We ran LAK on r²SCAN geometries on an O atom (neighbours Zn at 1.94 Å (which has 4 O), In at 2.05 Å (4 O), In at 2.14 Å (5 O); 2.69 Å from the defect) at an O vacancy holding one H (charge +1; as H on metal; the missing O was bonded to 3 In; nearest metals In at 2.0 Å, In at 2.2 Å, In at 2.3 Å, Ga at 3.2 Å and Zn at 3.6 Å) in amorphous InGaZnO4 of low density (4.75 g/cm³) (remark: such values missed their lab check; a learned potential made the glass) and found that its ¹⁷O C_Q is 5.17 MHz and its η_Q is 0.46.